Calculated properties

compound	space group	case	functional	remark	result
electron-impact ion-pair formation from gas-phase PtF<sub>5</sub> giving PtF<sub>4</sub>⁺ and F⁻	-	-	CCSD(T)//ωB97X-D3(BJ)	not checked against measurements	0 K thermochemical threshold energy 10.67 eV
aminated m-HfO<sub>2</sub>(001) with 3.8 bridging NH<sub>2</sub>/nm² and 3.8 bridging OH/nm²	-	N atom (in F2N; bonded to 2 F, and to N of the surface) of reacted NF3 (split into F2N (on N) and F (on Hf)), at a coverage of 0.95/nm²	PBEsol ΔSCF on r2SCAN+rVV10 geometries	its lab check passed, but had no case like this; the surface is metastable, as it has a lower form; other products may be lower; less sure, as electrons probably drifted into a level that the hole pulls down	N 1s core ionization energy (relative to the vacuum level of the surface with no adsorbate, calibrated using one experimental peak) 409.52 eV
fluorinated MgO(111), with 13.1 bridging F per nm², after adsorbing 4.4 HF per nm²	-	0.92 nm² cell	RPBE//r2SCAN+rVV10	a rebuilt layer, which a real surface needn't reach	vacuum level shift relative to the unmodified surface, referenced to the electrostatic potential deep in the slab -0.86 eV
baddeleyite (ZrO<sub>2</sub>)	-	La<sub>Zr</sub>–N<sub>O</sub> pair, charge +1, spin 1/2, on the O site with 3 Zr at a mean 2.09 Å, about C1 symmetry, nucleus: O with 3 Zr at 2.08 to 2.17 Å, 2.62 Å from the atom with the most spin	hybrid DFT (HSE06)	-	principal component of A(¹⁷O) with the smallest absolute value -0.04 MHz; ¹⁷O principal hyperfine coupling constant (middle by magnitude) -0.42 MHz; ¹⁷O HFC principal value A<sub>ii</sub> (greatest in magnitude) -14.9 MHz; core contribution to the ¹⁷O Fermi contact term 3.92 MHz
gas-phase ligand-exchange reaction TaCl<sub>5</sub> + Ga(CH<sub>3</sub>)<sub>3</sub> → Ta(CH<sub>3</sub>)Cl<sub>4</sub> + Ga(CH<sub>3</sub>)<sub>2</sub>Cl	-	-	PW6B95-D3(BJ)//ωB97X-D3(BJ)	not checked against measurements	ΔH<sub>rxn</sub> at 298 K -20.5 kJ mol⁻¹
non-crystalline InGaZnO<sub>4</sub>	-	Ga atom (with a share of the trapped electrons; neighbours O at 1.84, 1.91 and 1.91 Å; nearest metal In at 2.64 Å; 1.71 Å from the defect) at an O vacancy with one H 2.2 Å away (charge -1; as H on metal; the missing O was bonded to 1 In, 1 Ga and 1 Zn; the metals nearest to the vacant site are In at 1.6 Å, Ga at 1.7 Å, Zn at 2.5 Å, Zn at 2.7 Å and Ga at 3.7 Å)	DFT (r2SCAN)	such values missed their lab check; a learned potential made the glass; metals trap two of the electrons, and in HSE06 such forms are almost never as stable as charge +1	quadrupole interaction constant C_Q of the ⁷¹Ga nucleus -12.9 MHz; η<sub>Q</sub> 0.68
Al1 Os1	Pm-3m	Au<sub>Al</sub> center	DFT (r2SCAN)	-	net Bader charge of gold -0.45 e; μ(Au) 0 μ_B; relaxation volume ΔV<sub>rel</sub> 4.9 Å^3; minimum Au-Os distance 2.63 Å; minimum Au-Al distance 3.01 Å
CH<sub>3</sub>C(CH)NH<sub>2</sub>(a) → CH<sub>3</sub>C(C)NH<sub>2</sub>(a) + H(a) on the Pt(111) facet	-	-	harmonic transition-state theory on r2SCAN+rVV10//rev-vdW-DF2	the same calculation in rev-vdW-DF2 missed its lab check on barriers	log10(k<sub>f</sub>/s⁻¹) at 200 °C 10.5; log10(k<sub>f</sub>/s⁻¹) at 300 °C 11.2; log10(k<sub>f</sub>/s⁻¹) at 400 °C 11.7; log10 of the reverse rate constant in s⁻¹ at 300 °C, per site at unit coverages 4.7
gas-phase abstraction SiH(N(CH3)2)3 + O → SiH(N(CH2)(CH3))(N(CH3)2)2 + OH	-	-	PBE0-D3(BJ)//ωB97X-D3(BJ)	the same calculation in ωB97M-V missed its lab check on activation energies	transition-state enthalpy relative to the separated reactants at 298 K for the triplet pathway -20.5 kJ mol⁻¹
bond cleavage in CH<sub>3</sub>CH<sub>2</sub>I* to yield CH<sub>3</sub>CHI* and H* on Mo(110) with an acetylacetonate adlayer of 2.3 ligands nm⁻²	-	1.75 nm² cell, acac: acetylacetonate	harmonic transition-state theory on rev-vdW-DF2	this method missed its lab check on clean surfaces' barriers; the layer has a lower arrangement that the search missed; any barrier to entering the layer is left out	log10 of the reactive sticking probability at 300 °C, assuming no blocking by the layer -3.7
a-In-Ga-O (cation ratio In:Ga = 1:2)	-	O atom (bonded to 2 In and 2 Ga; 3.81 Å from the defect) at an O vacancy with two H 3.5 and 4.1 Å away (charge 0; as two H on metals; the missing O was bonded to 1 In and 2 Ga; the metals nearest to the vacant site are Ga at 2.0 Å, In at 2.0 Å, Ga at 2.3 Å, In at 3.0 Å and In at 3.5 Å)	DFT (r2SCAN)	not checked against measurements; a learned potential made the glass; with the core hole its sign may differ	initial-state ΔBE(O 1s) vs. the O mean in the defect-free film -0.11 eV; initial-state O 1s core-level shift (CLS) from the same atom's binding energy in the pristine structure -0.07 eV
NH<sub>2</sub>O⁻-induced splitting of the Si–N bond of the water-solvated silicon nitride cluster Si(NH<sub>2</sub>)<sub>3</sub>-N(SiH<sub>3</sub>)<sub>2</sub>	-	associative pathway, 3 additional explicit waters, etchant concentration 1 mol/L	LC-ωPBE-D3(BJ)/SMD//B3LYP-D4	this method missed its lab check; no saddle was found, so a constrained structure stands in for it	ΔG of TS1 for Si-O bond formation at 25 °C with respect to the separate reactants 47.6 kJ mol⁻¹
hydroxylated α-Al2O3(0001), with 15.3 bridging OH per nm²	-	C atom (in C2H5Ga; bonded to 3 H and C) of the adsorbed product of the step O-H* + O-GaEt2* → (O)2GaEt* + C2H6 (earlier: GaEt3 binds at O-H and loses Et as C2H6), coverage 0.73 per nm²	HSE06 ΔSCF on r2SCAN+rVV10 geometries	not checked against measurements; the product may have lower forms	C 1s binding energy shift relative to C bonded to 3 H and C in gas-phase GaEt3 -0.86 eV
bare NiAl(110)	-	recoil ejection of Ni from the surface, kick along the outward normal to the Ni atom, which has 4 Ni-Ni and 6 Ni-Al bonds to the surface and lies 0.17 Å below the highest atom, 0.92 nm² cell at 0 K, one trajectory after a recoil of 6.227 eV	r2SCAN molecular dynamics	-	pull-back force on Ni at 13.19 fs 1.75 eV/Å; pull-back force on Ni at 24.08 fs 1.69 eV/Å; pull-back force on Ni at 38.38 fs 1.89 eV/Å; pull-back force on Ni at 51.74 fs 2.25 eV/Å; pull-back force on Ni at 71.09 fs 2.06 eV/Å; pull-back force on Ni at 94.34 fs 1.34 eV/Å
Al1 As1	F-43m	knocked-on aluminum atom, E<sub>PKA</sub> = 11.9 eV, one run, T = 0 K, 144 atoms, CN = 4 (As), initial velocity ≈3° off [110] and 38° off the PKA→bonded neighbor vector, impact parameter b = 0.2 Å to Al 4.0 Å ahead	r2SCAN molecular dynamics	-	PKA displacement at t = 407.79 fs 4.74 Å; PKA displacement at t = 607.45 fs 4.91 Å
amorphous Ta<sub>40</sub>W<sub>35</sub>Si<sub>25</sub> with one Ta atom replaced by Au	-	mean value over the sites sampled	PBEsol on r2SCAN geometries	not checked against measurements; a learned potential made the glass; only 2 sites gave a value	substitution energy relative to bulk Au and bulk Ta 1.08 eV
an O vacancy with added F near the interface of SiO2 on Si(001) (model 3)	-	0.4 Å into the amorphous SiO2 from interface 1	HISS	one site in one model; the passivant doesn't stay bonded at the defect; its rebonding leaves an atom further out short of a bond; its depth differs with its charge; not checked against measurements	binding energy of F relative to a free F atom (positive if bound), charge state 0 before and after binding 4.63 eV; E<sub>b</sub> vs. free F atom (E<sub>F</sub> at Si midgap, positive if bound) 4.63 eV; F binding energy with respect to the isolated atom, Fermi energy at the conduction-band edge of Si (positive if binding is favourable) 4.63 eV
ScAl	Pm-3m	free-standing 0.6 nm diameter [100] nanowire, 5 atoms per repeat, as Al3Sc2	DFT (r2SCAN)	not checked against measurements; magnetic here, unlike the bulk, perhaps spuriously	excess energy with respect to bulk at 0 K with metallic aluminum as the reference for surplus atoms 1.250 eV/atom; nominal-area surface energy γ (0 K, excess atoms at the chemical potential of bulk Al metal) 1.57 J m⁻²
HfZrO4	Pc	Rh on Hf's site, net spin 1 μB at charge -2 and 0 μB at charge -3, in a metastable form at charge -3	r2SCAN + one-dimensional multiphonon theory with HSE06 coupling	a lower electronic state was found; such values missed their lab check badly, and real capture can be far faster	direct multiphonon electron capture cross-section at 300 K, charge state -2 1.2e-18 cm²
O-site vacancy in 5:1 In:Ta amorphous oxide (cation atomic ratio)	-	mean across sites	r2SCAN + transition-state theory	a learned potential made the glass; not checked against measurements; leaves out hops that are too fast for the theory, which lowers the mean	log10 of the vacancy jump rate in Hz at 100 °C, lowest-barrier jump, charge state +2 4.2; log10 of the vacancy jump rate in Hz at 250 °C, lowest-barrier jump, charge state +2 6.7; log10 of the vacancy jump rate in Hz at 400 °C, lowest-barrier jump, charge state +2 7.6
SiO<sub>2</sub>(101) (α-cristobalite, 4.9 single silanols/nm²)	-	band of the Hf-O stretch of O bonded to C and Hf (the lower in wavenumber of 2 such; one mode per cell) at the reacting site after the step O-H* + Hf(OEt)4 → O-Hf(OEt)3* + EtOH, supercell cross-section 1.6 nm²	DFT-PBEsol	the product may have lower forms	bond length averaged over the stretching bonds 1.956 Å
added Ca atom in a-TiO<sub>2</sub>	-	E<sub>F</sub> at midgap	HSE06 on r2SCAN geometries	not checked against measurements; a learned potential made the glass	lowest-energy charge state 2 e
ordered In<sub>0.5</sub>Ga<sub>0.5</sub>As	-	knocked-on gallium atom, CuAu-ordered zinc blende, PKA bonded to 4 As, 144-atom supercell, 0 K, recoil ≈3° off [001], 55° from the nearest bond direction, impact parameter 1.9 Å to the As atom 4.6 Å ahead	r2SCAN molecular dynamics	not checked against measurements	threshold displacement energy for any permanent damage 13.7 eV; displacement threshold energy E<sub>d</sub> for creating a Frenkel pair of any atom 13.7 eV
Ni1 Si2	Fm-3m	Al on Si's site near Si on Ni's site	DFT-PBEsol	not checked against measurements; the real crystal may never be dilute in its defects	formation energy referenced to Al substituting for Ni -0.63 eV